DFT results

## rutile SnO2 [P4_2/mnm], N_{O} center, net magnetization 0 μB (q = +5), 1 μB (q = +4)
hybrid DFT (HSE06) results
remark: it has rearranged away from the named sites; the same atoms are lower as another defect; an unsure charge correction; such barriers missed their lab check, and real ones can be far lower
Eb (Marcus), electron capture, q = +5: 0.14 eV
classical h⁺ capture barrier (CCD curve crossing, q_initial = +4): 0.26 eV
Eb (Marcus), hole capture, q = +4: 0.25 eV

## monoclinic ZrO2, Zn_{Zr} center, net magnetization 0 μB (q = 0), 1 μB (q = -1)
HISS results
remark: one charge is never the lowest (negative U); one vibration describes it poorly; the host also self-traps holes; from an extrapolated curve; such barriers missed their lab check, and real ones can be far lower
Eb (Marcus), hole capture, q = -1: 0.25 eV

## HfZrO4 [Pc], F on O's site next to interstitial H, on the O site with 1 Hf + 2 Zr neighbours at a mean 2.11 Å, net spin 1 μB at charge -1 and 0 μB at charge -2
DFT (r2SCAN) results
remark: one charge is never the lowest (negative U); one vibration describes it poorly; the host also self-traps holes; from an extrapolated curve; such barriers missed their lab check, and real ones can be far lower
Eb (Marcus), hole capture, q = -2: 1.05 eV

## alpha-Al2O3 [R-3c], C on Al's site next to a vacancy of O, net spin 0 μB at charge +1 and 1 μB at charge 0, in a metastable form at charge 0
DD-r²SCAN results
remark: one charge is never the lowest (negative U); such barriers missed their lab check, and real ones can be far lower
Eb (Marcus), electron capture, q = +1: 1.03 eV
Eb (Marcus), hole capture, q = 0: 2.32 eV

## bixbyite In2O3 [Ia-3], Re_{In} center, In site with O coordination number 6 and average bond distance 2.18 Å, supercell moment 2 μB for charge +2, 3 μB for charge +1, metastable atomic arrangement for charge +2
DD-r²SCAN results
remark: the host also self-traps holes; such barriers missed their lab check, and real ones can be far lower
Eb (Marcus), hole capture, q = +1: 0.32 eV

## GaAs, Sn_{Ga}-V_{Ga} pair, net magnetization 2 μB (q = 0), 1 μB (q = -1)
DFT (r2SCAN) results
remark: the carrier changes its orbital on the way; depends on the cell's size; such barriers missed their lab check, and real ones can be far lower
Eb (Marcus), electron capture, q = 0: 1.39 eV
Eb (Marcus), hole capture, q = -1: 0.04 eV

## β-Ga2O3 [C2/m], Ca on Ga's site next to a vacancy of Ga, on the Ga site with 4 O neighbours at a mean 1.84 Å and the Ga site with 6 O neighbours at a mean 2.00 Å, net spin 2 μB at charge 0 and 1 μB at charge -1
hybrid DFT (HSE06) results
remark: the same atoms are lower as another defect; such barriers missed their lab check, and real ones can be far lower
Eb (Marcus), electron capture, q = 0: 0.35 eV

## hexagonal La2O3 [P-3m1], Ni_{La} center, net magnetization 3 μB (q = 0), 2 μB (q = -1)
HISS results
remark: the carrier changes its orbital on the way; the host also self-traps holes; such barriers missed their lab check, and real ones can be far lower
Eb (Marcus), hole capture, q = -1: 0.03 eV

## alpha-quartz SiO2 [P3_221], C_{O}-Cu_{i} pair, M_tot = 1 μ_B at q = 0, M_tot = 0 μ_B at q = -1, metastable state at q = 0
DD-r²SCAN results
remark: one vibration describes it poorly; such barriers missed their lab check, and real ones can be far lower
Eb (Marcus), electron capture, q = 0: 1.52 eV

## diamond cubic Si [Fd-3m], Pt on Si's site next to Te on Si's site, net spin 1 μB at charge +1 and 0 μB at charge 0
hybrid DFT (HSE06) results
remark: the spin is unsure; such barriers missed their lab check, and real ones can be far lower
Eb (Marcus), electron capture, q = +1: 0.17 eV
Eb (Marcus), hole capture, q = 0: 0.28 eV

## m-HfO2, Mg_{Hf}-Ti_{Hf} pair, M_tot = 0 μ_B at q = 0, M_tot = 1 μ_B at q = -1, metastable state at q = -1
DFT (r2SCAN) results
remark: one charge is never the lowest (negative U); the carrier moves to other atoms on the way, and a lower barrier may exist; one vibration describes it poorly; from an extrapolated curve; such barriers missed their lab check, and real ones can be far lower
Eb (Marcus), electron capture, q = 0: 0.10 eV

## BN [F-43m], Zn on B's site, net spin 1 μB at charge 0 and 0 μB at charge -1
DD-r²SCAN results
remark: such barriers missed their lab check, and real ones can be far lower
Eb (Marcus), hole capture, q = -1: 0.35 eV

## Cu2O [Pn-3m], N on O's site, net spin 2 μB at charge +1 and 1 μB at charge 0
DD-r²SCAN results
remark: the carrier changes its orbital on the way; such barriers missed their lab check, and real ones can be far lower
Eb (Marcus), hole capture, q = 0: 0.01 eV

## 4H-SiC, F_{C}-V_{C} pair, both on k sites of C, spin moment 0 μB in charge state +1 and 1 μB in charge state 0, metastable in charge state +1
HISS results
remark: other motions may carry the capture; the carrier moves to other atoms on the way, and a lower barrier may exist; one vibration describes it poorly; such barriers missed their lab check, and real ones can be far lower
Eb (Marcus), electron capture, q = +1: 0.12 eV